Formula & Space group & Functional & Result \\
\hline
Ni$_{2}$MgTl$_{3}$F$_{9}$ & P$\bar{3}$m1 & r²SCAN+U & electron mass (in the ab plane) 1.7 m_e; electron mass (along c) 2.0 m_e \\
iridium & R$\bar{3}$m & r2SCAN meta-GGA & interband ε2 (0.5 eV) 122; interband ε2 (0.75 eV) 80; interband ε2 (1 eV) 62; interband ε2 (1.25 eV) 52; interband ε2 (1.5 eV) 42; interband ε2 (2 eV) 35 \\
ordered SnSe$_{0.5}$S$_{0.5}$ & Pmn2$_{1}$ & r²SCAN+rVV10 & hole density of states mass 1.2 m_e; effective density of valence states at 300 K 3.5e+19 per cm³; distance to the next valence band 0.00 eV \\
ZnAg$_{2}$Ba$_{6}$ & Fmmm & r²SCAN+rVV10 & width of hyperbolic range 0.00 eV; mean interband ε2 from 800 to 2500 nm 23 \\
Zr$_{3}$SiO & Cmcm & r2SCAN meta-GGA & states at the Fermi level per eV per atom of its element (Zr 4d) 0.46; states at the Fermi level per eV per atom of its element (Si 3p) 0.067; states at the Fermi level per eV per atom of its element (O 2p) 0.060 \\
PuKI$_{6}$ & R$\bar{3}$ & r²SCAN+rVV10 & hole mass (in the ab plane) 8.7 m_e; hole mass (along c) 6.2 m_e \\
PbNp(PO4)2 & R-3 & r²SCAN+U & mean Bader basin volume (Pb) 21.2 Å³; mean Bader basin volume (Np) 16.4 Å³; mean Bader basin volume (P) 2.8 Å³; mean Bader basin volume (O) 14.4 Å³ \\
Ba3SrSb2O9 & P-1 & r²SCAN shifted to the HSE06 gap & onset of direct absorption at 1 per μm 5.61 eV; calculated onset above band gap 0.48 eV; onset of direct absorption at 10 per μm 6.14 eV; direct absorption at 589 nm 0.00 per μm; efficiency of an ideal solar cell 0.5 μm thick by direct absorption 0.0 % \\
C13H9BrF5N & Pc & HSE06 hybrid DFT & calculated band gap 4.9 eV \\
TiSr$_{2}$KCl$_{8}$ & P2/m & r²SCAN+U+rVV10 & energy above hull 83 meV/atom; density 2.57 g/cm³ \\
KBiNO$_{3}$Cl$_{3}$ & P2$_{1}$/c & r2SCAN meta-GGA & hole mass (at 2° from c) 1.3 m_e; hole mass (along b) 46 m_e \\
Ni$_{2}$MgCl$_{6}$ & C2/m & r²SCAN+U+rVV10 & electron mass (along b) 2.5 m_e; electron mass (along c) 22 m_e \\
Pt5Cu3 & P1 & r2SCAN meta-GGA & mean Bader charge (Pt) -0.24 e; mean Bader charge (Cu) 0.39 e \\
Rh$_{6}$NiV & I4/mmm & r2SCAN meta-GGA & net magnetic moment 0.0 μB per atom \\
AuRu$_{2}$Hf$_{3}$ & P4/mmm & r2SCAN meta-GGA & colour CIELAB (L*) 75; colour CIELAB (a*) -1; colour CIELAB (b*) 8; colour CIELAB (C*) 8 \\
Zn$_{6}$AuPt$_{5}$ & Cmmm & r2SCAN meta-GGA & interband ε2 (3 eV) 9.9; interband ε2 (5 eV) 6.9 \\